Calculated properties

compound  space group  case  method  remark  result  experimental value
cubic TiRh2Al  Fm-3m  -  DFT-PBEsol  -  V/N 14 Å³ per atom  -
KRhF6  R-3  -  DFT (r2SCAN)  without LO-TO splitting  maximum zone-center phonon frequency (no LO-TO splitting) 652 1/cm  -
trigonal Cd4HgZnTe6  P3m1  -  DFT (r2SCAN)  without LO-TO splitting  maximum zone-center phonon frequency (no LO-TO splitting) 180 1/cm  -
tetragonal ZnGa2SiN4  I-42m  at the lattice parameters of ZnIn2SiN4  DFT-PBEsol  -  softest optical mode frequency at q = 0 (negative if unstable) 152.1 1/cm; average high-frequency dielectric constant 6.446; directionally averaged long-wavelength refractive index 2.539  -
InGa3As4  Pmm2  +0.5% biaxial strain in the (010) plane  hybrid DFT (HSE06)  -  calculated E_g^dir 0.855 eV; strain energy E_s 0.552 meV atom⁻¹; mean in-plane stress σ_∥ (positive = tensile) 0.723 GPa  In0.25Ga0.75As (alloy, F-43m): band gap 1.18 eV (film, strained on GaAs, optical measurement)
trigonal HfZrNbTe6  P3m1  -  HSE12s+SOC  -  electronic DOS in a window of about ±0.2 eV centered on the Fermi energy 0.362 states/eV per atom  -
rhombohedral LiBiS2  R-3m  under biaxial strain of +1.5% in the (0001) plane, other dimensions fixed  DFT (r2SCAN)  -  average nearest-neighbour interatomic distance 2.787 Å; minimum distance from S to its nearest neighbors 2.770 Å; maximum first-shell bond length around sulfur 2.840 Å  -
cubic Ta2VMo  Fm-3m  -  MACE-MPA-0 (machine-learned potential)  -  bulk elastic modulus 221 GPa  -
Ta2SiGe3  C2  -  SCAN  doubtful: it includes the strain energy of another functional's geometry  enthalpy of formation -0.2 eV/atom  -
Mg2Zn2STe3  Pm  -  DFT-PBEsol  -  S-wave velocity of the polycrystalline material 1.967 km/s; Debye temperature (elastic) 216.5 K  -
Hf2CS MAX phase  P6_3/mmc  -  DFT-PBEsol  -  enthalpy of formation -1.4 eV/atom  -
rhombohedral PbCdSe2  R3m  at the lattice parameters of PbHgSe2  DFT (LDA)  -  calculated bandgap energy 0.9 eV  -
trigonal Ti4In2CO  P-3m1  -  PET-OMat-S (machine-learned potential)  -  V/N 15 Å³ per atom  -
trigonal HfTaGaC  P-3m1  (11-20)-plane biaxial strain: +0.5%  DFT (r2SCAN)  -  lattice parameter along the a axis 3.204 Å; unit cell dimension c 13.78 Å; volumetric mass density 12.01 g/cc; average nearest-neighbour interatomic distance 2.374 Å; minimum distance from Hf to its nearest neighbors 2.240 Å; maximum first-shell bond length around hafnium 2.247 Å  -
rhombohedral Sc2InAlN4  R3m  -  PET-OMat-S (machine-learned potential)  -  Voigt–Reuss–Hill shear modulus 115.6 GPa; Young's modulus E in the Hill approximation 289.0 GPa; C11 364.7 GPa; C12 125.3 GPa; C13 87.69 GPa; C33 402.1 GPa  -
trigonal Mo2Ge  P-31m  -  MS-PBEl  doubtful: it relaxed to a cell whose proportions differ from the given one's by over 8%  enthalpy of formation 0.4 eV/atom  -
3R-MoS2  R3m  -  DSH  -  calculated E_g^dir 2.167 eV  -
monoclinic Cs2Hg2Br2ICl3  Pm  -  DFT-PBEsol  -  average high-frequency dielectric constant 3.263; directionally averaged long-wavelength refractive index 1.806  -
rhombohedral In2Ga5P3As4  R3m  at the lattice parameters of In2Al5P3As4  DFT-PBEsol  -  average nearest-neighbour interatomic distance 2.441 Å; ⟨d_NN⟩ (Ga site, 4-fold coordination) 2.443 Å  -
ScPt2In  P4/mmm  -  DFT (r2SCAN)  doubtful  ⟨v_F⟩ 6.057 10⁵ m/s  -
BaSbAs  Amm2  -  r²SCAN+SOC  doubtful  electronic DOS in a window of about ±0.2 eV centered on the Fermi energy 0.265 states/eV per atom  -
orthorhombic CoPt2NiAl4  Cmmm  -  PET-OMat-S (machine-learned potential)  -  V/N 13 Å³ per atom  -
orthorhombic La4Pt2CuAg5  Fmm2  -  DFT-PBEsol  -  electronic DOS in a window of about ±0.4 eV centered on the Fermi energy 0.666 states/eV per atom; ω_max(Γ) of the simulation cell 185.6 1/cm  -
tetragonal TeSe2  P4_12_12  -  PET-MAD-S 1.6 (machine-learned potential)  -  V/N 31 Å³ per atom  -